{"formula": "clean Ir(111)", "case": "band of the symmetric Mo-O stretch of O bonded to Ir and Mo (one mode per cell) at the reacting site before the step MoO2Cl* → MoO2* + Cl* (earlier: MoO2Cl2 dissociates at its bond to Cl), cell area 1.0 nm²", "xc": "r2SCAN+rVV10", "remark": "not checked against measurements", "integrated IR absorption intensity per cell, polarised along the surface normal [km/mol]": 1.0}
{"formula": "otherwise hydrogen-terminated Si(110) surface", "case": "band of the bend of SiH bonded to three Si (4 modes per cell) beside the reacting site before the step Ge2H6(g) → GeH3* + GeH3* (at two bonded surface atoms (bare Ge and bare Ge)), cell area 1.3 nm²", "xc": "rev-vdW-DF2", "remark": "not checked against measurements", "integrated IR absorption intensity per cell, polarised along the surface normal [km/mol]": 2.3}
{"formula": "OH-terminated α-cristobalite SiO₂(101) with 4.9 single Si-OH groups per nm²", "case": "band of the skeletal bend at N bonded to two C and Hf (mixed with the Hf-N stretch of N bonded to two C and Hf; rock of CH3 bonded to N; one mode per cell) at the reacting site after the step O-H* + HfCp(NMe2)3 → O-Hf(NMe2)3* + CpH, cell area 1.6 nm²", "xc": "DFT (PBEsol)", "remark": "not checked against measurements; the product may have lower forms", "integrated IR absorption intensity per cell, polarised along the surface normal [km/mol]": 0.1}
{"formula": "hydroxylated hexagonal La2O3(0001), with 10.0 OH per nm²", "case": "band of the O-H stretch of OH bonded to three La (3 modes per cell) at the reacting site after the step O-H* + MoO2Cl2 → O-MoO2Cl* + HCl, 1.2 nm² cell", "xc": "rev-vdW-DF2", "remark": "not checked against measurements; one of several forms of this termination; the product may have lower forms", "integrated IR absorption intensity per cell, polarised along the surface normal [km/mol]": 21}